Computed values

SrSn2Te4 (space group Cmcm) by r²SCAN+rVV10 -> dNN(Sn–Te) 2.87 Å, dNN(Te–Te) 3.01 Å, dNN(Sr–Te) 3.21 Å
rhombohedral La₂IrAu (space group #166) by r²SCAN -> DOS(EF) 0.41 per eV per atom
orthorhombic NbPtZn (space group #71) by r²SCAN -> calculated band gap Eg 0.0 eV
tetragonal La₇BiSb₂N₂ (space group #139) by r²SCAN+rVV10 -> per-atom electron population of the occupied Bi(6p) states 3.4, band center ε_6p − EF of occupied Bi states -2.95 eV, per-atom electron population of the occupied Sb(5s) states 1.5, band center ε_5s − EF of occupied Sb states -9.43 eV, per-atom electron population of the occupied Sb(5p) states 3.8, band center ε_5p − EF of occupied Sb states -2.65 eV
orthorhombic YIrIn₄ (space group #51) by r²SCAN -> dNN(Ir–In) 2.62 Å, dNN(Y–Ir) 2.91 Å
trigonal silver aluminum selenide (AgAlSe₂) (space group #156) by r²SCAN -> valence-band hole effective mass within the ab plane 0.51 m_0, hole effective mass along the c axis 1.2 m_0
orthorhombic Mg₂CoRuAs₂ (space group #72) by r²SCAN -> volume 16 Å³/atom
tetragonal CsNaU₂O₇ (space group #123) by r²SCAN -> per-atom electron population of the occupied Cs(5p) states 5.9, occupied Cs 5p band center relative to the valence band maximum -6.99 eV, per-atom electron population of the occupied U(6d) states 1.7, occupied U 6d band center relative to the valence band maximum -3.46 eV, per-atom electron population of the occupied U(5f) states 2.5, occupied U 5f band center relative to the valence band maximum -2.15 eV
monoclinic C₁₆H₁₆N₂O₄Se (space group #15) by r²SCAN+rVV10 -> electron DOS mass mde 12 m_0, effective density of states for electrons at T = 300 K 1e+21 cm⁻³, energy distance from the lowest conduction band to the next 0.00 eV, effective mass of holes 7.0 m_0, density of states effective mass of holes 9.2 m_0, effective density of states at the valence band edge at 300 K 7e+20 cm⁻³
tetragonal La₃Al₂ (space group #127) by r²SCAN -> Im ε_inter at ħω = 3 eV 6.5, Im ε_inter at ħω = 5 eV 5.8
tetragonal WNiRhIr (space group #119) by r²SCAN -> optical absorption per unit volume of a small spherical particle in water between 400 and 700 nm 6.8 μm²/μm³, optical absorption per unit volume of a small spherical particle in water between 700 and 1350 nm 4.0 μm²/μm³
Ho3Ag4Sn4 (space group Immm) by r²SCAN -> per-atom electron population of the occupied Ho(5d) states 2.1, band center ε_5d − EF of occupied Ho states -2.30 eV, per-atom electron population of the occupied Ag(4d) states 9.8, band center ε_4d − EF of occupied Ag states -5.43 eV, per-atom electron population of the occupied Sn(5s) states 1.4, band center ε_5s − EF of occupied Sn states -7.94 eV
trigonal Cs₂AgPuBr₆ (space group #164) by r²SCAN+rVV10 shifted to the HSE06 gap -> direct-transition absorption onset at α = 1 × 10⁴ cm⁻¹ 3.63 eV, calculated absorption edge offset above Eg 0.33 eV, direct-transition absorption onset at α = 10 × 10⁴ cm⁻¹ 5.43 eV, optical absorption coefficient for vertical transitions at a wavelength of 589 nm 0.00 per μm, theoretical maximum power conversion efficiency of a 0.5 μm thick solar cell from direct absorption 0.6 %
orthorhombic MgFeB₁₄ (space group #74) by r²SCAN -> Vzz at the Mg nucleus 1.53 ×10²¹ V/m², asymmetry parameter η of the Mg EFG tensor 0.67, magnitude of e²qQ/h at the Mg site 7.36 MHz, highest Mg NQR frequency 2.06 MHz, Vzz at the Fe nucleus 5.57 ×10²¹ V/m², asymmetry parameter η of the Fe EFG tensor 0.81
monoclinic TlEu(SO₄)₂ (space group #13) by r²SCAN -> b-axis electron effective mass 26 m_0
orthorhombic Sr₂HfSe₄ (space group #55) by r²SCAN+rVV10 -> dNN(Hf–Se) 2.63 Å, dNN(Sr–Se) 3.02 Å
C6H8N2 (space group P21/c) by r²SCAN+rVV10 -> electron DOS mass mde 2.1 m_0, effective density of states for electrons at T = 300 K 7.7e+19 cm⁻³, energy distance from the lowest conduction band to the next 0.00 eV, effective mass of holes 2.0 m_0, density of states effective mass of holes 2.0 m_0, effective density of states at the valence band edge at 300 K 7.4e+19 cm⁻³
tetragonal V₄MnFe₃ (space group #123) by r²SCAN -> DOS(EF) 0.53 per eV per atom
tetragonal Ta₂Ru₅GaB₂ (space group #127) by r²SCAN -> mean ε2 over 800–2500 nm (interband only, no Drude term) 16
hexagonal Ba₃Ta₆Si₄O₂₆ (space group #189) by r²SCAN -> G 82.5 GPa, Young's modulus E 199 GPa, Poisson coefficient 0.20, D_calc 6.15 g/cm³, bulk modulus (K) 110 GPa, Ranganathan–Ostoja-Starzewski anisotropy index 0.34
Sr2Co2As2N (space group C2/m) by r²SCAN -> Vzz at the Sr nucleus -1.90 ×10²¹ V/m², asymmetry parameter η of the Sr EFG tensor 0.07, magnitude of e²qQ/h at the Sr site 14.0 MHz, highest Sr NQR frequency 2.34 MHz, Vzz at the Co nucleus 5.09 ×10²¹ V/m², asymmetry parameter η of the Co EFG tensor 0.83
tetragonal Pt₉GaSn₂ (space group #123) by r²SCAN -> mean ε2 over 800–2500 nm (interband only, no Drude term) 23
Ca2LaZn3 (space group P4/mmm) by r²SCAN -> volume 25 Å³/atom
trigonal RbKTcBr₆ (space group #163) by r²SCAN+rVV10 -> valence-band hole effective mass within the ab plane 22 m_0, hole effective mass along the c axis 5.7 m_0
tetragonal Pd₄Au₅Zn (space group #123) by r²SCAN -> optical absorption per unit volume of a small spherical particle in water between 400 and 700 nm 20 μm²/μm³, optical absorption per unit volume of a small spherical particle in water between 700 and 1350 nm 4.3 μm²/μm³
Sr2MgZn2 (space group C2/c) by r²SCAN -> elastic tensor component C11 47.8 GPa, elastic tensor component C12 15.7 GPa, elastic tensor component C13 22.7 GPa, elastic tensor component C22 45.5 GPa, elastic tensor component C23 24.1 GPa, elastic tensor component C33 50.9 GPa
ZrMnAl5 (space group P4/mmm) by r²SCAN -> dNN(Mn–Al) 2.47 Å, dNN(Al–Al) 2.64 Å, dNN(Zr–Al) 2.92 Å
YMgPd5P2 (space group P4/mmm) by r²SCAN -> G 58.2 GPa, Young's modulus E 154 GPa, Poisson coefficient 0.32, D_calc 8.27 g/cm³, bulk modulus (K) 145 GPa, Ranganathan–Ostoja-Starzewski anisotropy index 0.29
monoclinic YFe₁₁Si (space group #12) by r²SCAN -> magnetic moment on the yttrium atom -0.35 Bohr magnetons, magnetic moment on the silicon atom -0.13 Bohr magnetons
Sr2(SeO4)F2 (space group C2/c) by r²SCAN -> electron DOS mass mde 0.65 m_0, effective density of states for electrons at T = 300 K 1.3e+19 cm⁻³, energy distance from the lowest conduction band to the next 1.18 eV, effective mass of holes 3.1 m_0, density of states effective mass of holes 5.7 m_0, effective density of states at the valence band edge at 300 K 3.4e+20 cm⁻³
orthorhombic Ca₄Au (space group #43) by r²SCAN -> visible light transmittance of a 10 nm film 59 %, hyperbolic spectral bandwidth Δ(ħω) 0.00 eV, mean ε2 over 800–2500 nm (interband only, no Drude term) 29
cubic LaPtSb (space group #216) by HSE -> calculated band gap Eg 0.9 eV